Simulation summary

| compound | space group | method | result | lab value |
|---|---|---|---|---|
| PtRhScCd | F-43m, No. 216 | DFT-r2SCAN | volume 16.7 Å³ per atom | - |
| Sb | Im-3m | DFT-HSE06 | calculated band gap 0.00 eV | Sb (amorphous): band gap 0.1 eV |